According to PBEsol ΔSCF on r2SCAN+rVV10 geometries, an N atom (bonded to 2 C and Zr) of intact adsorbed ZrCp(NMe2)3 on clean (100) surface of germanium with p(2×2) ordering of buckled dimers (areal coverage of 0.78 per square nanometer) (remark: not checked against measurements; less sure, as electrons probably drifted into a level that the hole pulls down) has a core-level N 1s binding-energy shift (relative to N bonded to 2 C and Zr in gaseous ZrCp(NMe2)3, a mean over 3 such atoms) of 1.10 eV. According to r2SCAN ΔSCF, an N atom (bonded to 3 Hf at 2.03 to 2.15 Å and 1 Ti at 2.14 Å; 0.1 Å from the defect's centre; 2.1 Å into the amorphous HfO2 from the electrode's outer plane) at an O vacancy (2.2 Å into the amorphous HfO2 from the electrode's outer plane) in a stack of a-HfO2 between two TiN(001) contacts (remark: atoms' shifts narrowly missed their lab check; one small model of the interface; the stack has a lower, rebuilt form; includes a wider rearrangement of the stack; atoms move off their sites) has a core-level N 1s binding-energy shift (relative to the same atom without the defect) of -0.18 eV. At the PBEsol ΔSCF on r2SCAN+rVV10 geometries level, an N atom (bonded to 2 C and Si) of intact adsorbed SiH(NMe2)3 on bare (-111) surface of monoclinic ZrO2 (areal coverage of 0.75 per square nanometer) (remark: not checked against measurements) shows a core-level N 1s binding-energy shift (relative to N bonded to 2 C and Si in gaseous SiH(NMe2)3) of -0.70 eV. According to PBEsol ΔSCF on r2SCAN+rVV10 geometries, an N atom (in C4H13N2Si; bonded to 2 C and Si) of the adsorbed product of the step O-H* + SiH(NMe2)3 → O-SiH(NMe2)2* + HNMe2 on chlorinated α-Al2O3(0001), with 5.1 terminal Cl and 5.1 bridging OH per nm² (coverage 0.73 per nm²) (remark: not checked against measurements; the product may have lower forms) has a core-level N 1s binding-energy shift (relative to N bonded to 2 C and Si in gaseous SiH(NMe2)3) of 1.48 eV. At the PBEsol ΔSCF on r2SCAN+rVV10 geometries level, an N atom (in C8H25N4Zr; bonded to H, 2 C and Zr) of reacted Zr(NMe2)4 (turned into C8H25N4Zr (with H from the slab, on O)) on Si0.5Ge0.5(100) surface with OH bound to the Si atom and H to the Ge atom of each dimer, on alternating sides of the row (areal coverage of 0.82 per square nanometer) (remark: not checked against measurements; one random arrangement of the alloy; other products may be lower) shows a core-level N 1s binding-energy shift (relative to N bonded to 2 C and Zr in gaseous Zr(NMe2)4) of 1.31 eV. According to PBEsol ΔSCF on HSE06 geometries, an N atom (bonded to 4 Ga at 1.89 to 2.04 Å; 1.9 Å from the defect's centre; 1.5 Å into the GaN from the interface at the Ga face (0001) of GaN) at a Ga dangling bond (backed by three N) (charge +1; 1.2 Å into the GaN from the interface at the Ga face (0001) of GaN) in a stack of Al2SiO5 on GaN(0001) (remark: atoms' shifts narrowly missed their lab check; one small model of the interface) has a core-level N 1s binding-energy shift (relative to the same atom without the defect) of 0.95 eV, an initial-state part of the N 1s shift (relative to the same atom without the defect) of 1.05 eV and a final-state (screening) part of the N 1s shift (relative to the same atom without the defect) of -0.10 eV. According to r2SCAN ΔSCF, the H_i-C_B associate in h-boron nitride in P63/mmc (at the measured lattice, charge 0, atom: N with 2 B at 1.44 Å and 1 C at 1.48 Å, 1.5 Å from the defect) (remark: such values missed their lab check) has a core-level N 1s binding-energy shift (relative to the perfect crystal) of 0.41 eV, an initial-state part of the N 1s shift (relative to the perfect crystal) of 0.53 eV and a final-state (screening) part of the N 1s shift (relative to the perfect crystal) of -0.12 eV. According to RPBE ΔSCF on r2SCAN+rVV10 geometries, an N atom (in C6H18N3Ti; bonded to 2 C and Ti; accepting an H bond from N; one of 2 alike) of the adsorbed product of the step N-Ti(NEtMe)3* + NH3 → N-Ti(NH2)(NEtMe)2* + HNEtMe (earlier: Ti(NEtMe)4 binds at N-H and loses NEtMe as HNEtMe) on TiN(111) with a full NH adlayer extending the nitrogen sublattice (areal coverage of 1.08 per square nanometer) (remark: not checked against measurements; an idealized termination; the product may have lower forms; the hole is probably overscreened in this small cell) has a core-level N 1s binding-energy shift (relative to N bonded to 2 C and Ti in gaseous Ti(NEtMe)4, after adding the adsorbate-free surface's work function) of -2.30 eV. According to r2SCAN ΔSCF, the F_N-Be_Ga associate in wurtzite gallium nitride (charge +1, atom: N with 1 Be at 1.70 Å and 3 Ga at 1.95 to 1.97 Å, 1.7 Å from the defect) (remark: such values missed their lab check) has a core-level N 1s binding-energy shift (relative to the perfect crystal) of 0.11 eV, an initial-state part of the N 1s shift (relative to the perfect crystal) of 0.01 eV and a final-state (screening) part of the N 1s shift (relative to the perfect crystal) of 0.10 eV. At the HSE06 ΔSCF on r2SCAN geometries level, the P_Si-Hf_Si associate in β-silicon nitride (charge -3, atom: N with 2 Si at 1.72 to 1.77 Å, 1 P at 1.83 Å and 1 Hf at 2.37 Å, 1.8 Å from the defect) (remark: such values missed their lab check) shows a core-level N 1s binding-energy shift (relative to the same site in the perfect crystal) of -1.01 eV and a core-level N 1s binding-energy shift (relative to the mean over N's sites in the perfect crystal) of -0.91 eV. At the r2SCAN ΔSCF on r2SCAN+rVV10 geometries level, an N atom (in C2H6N; bonded to 2 C, and to Ti of the surface; one of 2 alike) of the adsorbed product of the step Hf(NMe2)3* → Hf(NMe2)2* + NMe2* (earlier: Hf(NMe2)4 dissociates at its bond to NMe2) on bare TiO2 anatase (101) surface (areal coverage of 0.86 per square nanometer) (remark: not checked against measurements; the product may have lower forms) shows a core-level N 1s binding-energy shift (relative to N bonded to 2 C and Hf in gaseous Hf(NMe2)4) of 0.28 eV, an initial-state part of the N 1s shift (relative to N bonded to 2 C and Hf in gaseous Hf(NMe2)4) of 1.61 eV and a final-state (screening) part of the N 1s shift (relative to N bonded to 2 C and Hf in gaseous Hf(NMe2)4) of -1.33 eV. According to PBEsol ΔSCF on r2SCAN+rVV10 geometries, an N atom (bonded to 2 H and C, and to Hf of the surface; donating an H bond to O) of intact adsorbed aniline on hydroxylated monoclinic HfO2(001), with 7.6 bridging OH per nm² (coverage 0.95 per nm²) (remark: not checked against measurements) has a core-level N 1s binding-energy shift (relative to N bonded to 2 H and C in gaseous aniline) of -0.40 eV. At the PBEsol ΔSCF on r2SCAN+rVV10 geometries level, an N atom (bonded to 2 C and Hf; one of 2 alike) of intact adsorbed Hf(NMe2)4 on hydroxylated wurtzite ZnO(0001), with 5.6 bridging OH per nm² (coverage 0.92 per nm²) (remark: not checked against measurements; the slab has an unscreened polarization field; a bond of the surface opens) shows a core-level N 1s binding-energy shift (relative to N bonded to 2 C and Hf in gaseous Hf(NMe2)4) of -2.56 eV. At the HSE06 ΔSCF on r2SCAN+rVV10 geometries level, an N atom (in C8H20N2OTa; bonded to 2 C and Ta) of the adsorbed product of the step O-Ta(NtBu)(NEt2)2* + H2O → O-Ta(NtBu)(NEt2)(OH)* + HNEt2 (earlier: Ta(NtBu)(NEt2)3 binds at O-H and loses NEt2 as HNEt2) on hydroxylated hexagonal La2O3(0001) (10.0 OH/nm²) (areal coverage of 0.83 per square nanometer) (remark: not checked against measurements; one of several forms of this termination; the surface is metastable, as it has a lower form; the product may have lower forms; a little less sure, as it converged slowly) shows a core-level N 1s binding-energy shift (relative to N bonded to 2 C and Ta in gaseous Ta(NtBu)(NEt2)3) of -1.43 eV. According to HSE06 ΔSCF on r2SCAN geometries, Au on Al's site in wurtzite AlN in P63mc (charge -2, atom: N with 3 Al at 1.81 Å and 1 Au at 2.29 Å, 2.3 Å from the defect) (remark: such values missed their lab check) has a core-level N 1s binding-energy shift (relative to the perfect crystal) of -2.03 eV. At the HSE06 ΔSCF level, an N atom (bonded to 1 N at 1.53 Å and 2 Si at 1.81 to 1.86 Å; 0.0 Å from the defect's centre; 3.4 Å into the amorphous Si3N4 from the interface at the N face (000-1) of Al0.25Ga0.75N) at an N dangling bond (backed by two Si) (charge +1; 3.4 Å into the amorphous Si3N4 from the interface at the N face (000-1) of Al0.25Ga0.75N) in a stack of Al0.25Ga0.75N/Si3N4 heterostructure formed on the polar surfaces of Al0.25Ga0.75N (remark: atoms' shifts narrowly missed their lab check; one small model of the interface; the defect has rebonded away from its first site) shows a core-level N 1s binding-energy shift (relative to the same atom without the defect) of 1.56 eV. According to PBEsol ΔSCF on r2SCAN+rVV10 geometries, an N atom (in C8H24N4Ta; bonded to 2 C and Ta; one of 2 alike) of reacted Ta(NMe2)5 (split into C8H24N4Ta (on Ni and Si) and C2H6N (on Ni and Si)) on bare NiSi(010), in the setting Pnma, whose b is the shortest axis (coverage 0.44 per nm²) (remark: not checked against measurements; the thin slab distorts; the surface is metastable, as it has a lower form; other products may be lower; a charge-transfer final state, so the main line may lie higher) has a core-level N 1s binding-energy shift (relative to N bonded to 2 C and Ta in gaseous Ta(NMe2)5, a mean over 5 such atoms, after adding the adsorbate-free surface's work function) of 0.36 eV. According to r2SCAN ΔSCF on HSE06 geometries, an N atom (bonded to 3 Ga at 1.84 Å; 2.1 Å from the defect's centre; 6.1 Å into the GaN from the interface at the N face (000-1) of GaN) at a Ga vacancy (charge -3; 6.1 Å into the GaN from the interface at the Ga face (0001) of GaN) in a stack of Al2O3/GaN(0001) interface (remark: atoms' shifts narrowly missed their lab check; one small model of the interface; the glass has partly ordered) has a core-level N 1s binding-energy shift (relative to the mean line inside the GaN without the defect) of -2.51 eV. At the r2SCAN ΔSCF level, the H_i-N_O associate in hexagonal germanium dioxide (charge 0, atom: N with 1 H at 1.02 Å and 2 Ge at 1.81 Å, part of the defect) (remark: such values missed their lab check) shows a core-level N 1s binding-energy shift (relative to N on O's site at charge -1) of 2.67 eV, an initial-state part of the N 1s shift (relative to N on O's site at charge -1) of 2.13 eV and a final-state (screening) part of the N 1s shift (relative to N on O's site at charge -1) of 0.54 eV. According to RPBE ΔSCF on r2SCAN+rVV10 geometries, an N atom (bonded to 3 C, and to Co of the surface) of intact adsorbed NMe3 on pristine cobalt (0001) substrate (areal coverage of 1.19 per square nanometer) (remark: not checked against measurements) has a core-level N 1s binding-energy shift (relative to N bonded to 3 C in gaseous NMe3, after adding the adsorbate-free surface's work function) of 0.07 eV. According to PBEsol ΔSCF on r2SCAN+rVV10 geometries, an N atom (in C2H6N; bonded to 2 C, and to Si of the surface) of reacted ZrCp(NMe2)3 (split into C9H17FN2Zr (with F from the slab, with no bond to the surface) and C2H6N (on Si)) on α-cristobalite SiO2(101) with 4.9 F per nm² (coverage 0.61 per nm²) (remark: not checked against measurements; other products may be lower) has a core-level N 1s binding-energy shift (relative to N bonded to 2 C and Zr in gaseous ZrCp(NMe2)3, a mean over 3 such atoms) of 1.65 eV. At the PBEsol ΔSCF on r2SCAN+rVV10 geometries level, an N atom (bonded to 2 C and Zr, and to Ga of the surface; one of 2 alike) of intact adsorbed Zr(NMe2)4 on clean GaAs(110) (areal coverage of 0.74 per square nanometer) (remark: not checked against measurements) shows a core-level N 1s binding-energy shift (relative to N bonded to 2 C and Zr in gaseous Zr(NMe2)4) of 0.77 eV. According to r2SCAN ΔSCF on HSE06 geometries, an N atom (bonded to 1 Ge at 1.87 Å and 3 Ga at 1.97 to 2.02 Å; bonded to the added Ge; 1.4 Å into the GaN from the interface at the Ga face (0001) of GaN) at a Ga dangling bond (backed by three N) with Ge in place of the Ga (charge +1; spin moment 1 μB; 0.7 Å into the GaN from the interface at the Ga face (0001) of GaN) in a stack of GaN/SiO2 heterostructure formed on the polar surfaces of GaN (remark: atoms' shifts narrowly missed their lab check; one small model of the interface; the mean of any spin-split line) has a core-level N 1s binding-energy shift (relative to the same atom without the defect) of 0.98 eV. At the r2SCAN ΔSCF on r2SCAN+rVV10 geometries level, an N atom (in C8H24N4Ta; bonded to 2 C and Ta; N-C 1.44 Å, N-Ta 2.06 Å) of reacted Ta(NMe2)5 (split into C8H24N4Ta (on Rh) and C2H6N (on Rh)) on pristine rhodium (111) substrate (areal coverage of 1.01 per square nanometer) (remark: not checked against measurements; other products may be lower; the hole is probably overscreened in this small cell; a charge-transfer final state, so the main line may lie higher) shows a core-level N 1s binding-energy shift (relative to N bonded to 2 C and Ta in gaseous Ta(NMe2)5, a mean over 5 such atoms, after adding the adsorbate-free surface's work function) of 0.17 eV and a final-state (screening) part of the N 1s shift (relative to N bonded to 2 C and Ta in gaseous Ta(NMe2)5, a mean over 5 such atoms, after adding the adsorbate-free surface's work function) of -1.61 eV.